DFT results

We ran BEEF-vdW on rescaled rev-vdW-DF2 geometries on Al in place of one Ni atom in the top plane of the ferromagnetic Ni(111) surface (remark: the same calculation in rev-vdW-DF2 missed its lab check on pure metals) and found that its substitution energy (Al taken from solid Al, Ni returned to ferromagnetic solid Ni) is -1.60 eV and its segregation energy (from the like site 4.0 Å deep, negative if this site is favored) is -0.09 eV. When the reaction MoO2Cl2 → MoO2Cl2* (between the inhibitors) at a full inhibitor layer of pyridine (bound by pyridine → C5H4N* + ½ H2; 4.7 per nm²) on bare W(110) (1.48 nm² cell, gas at 10 Pa) is calculated with transition-state theory on optB88-vdW//r2SCAN+rVV10 (remark: not checked against measurements; from a constrained structure, not a true saddle; the adsorbed precursor is ionized, so this holds only at about one per cell; the inhibitors move aside, over an unknown barrier; the product can fall back, so it assumes a further step that takes 1 s; the top may be a constrained point on the way into the layer; with estimated vibrations), the log10 of the net rate per site in s⁻¹, ignoring competing reactions (250 °C) is -6.2, the log10 of the net rate per site in s⁻¹, ignoring competing reactions (400 °C) is -8.0 and the log10 of the net rate per site in s⁻¹, ignoring competing reactions (550 °C) is -9.1.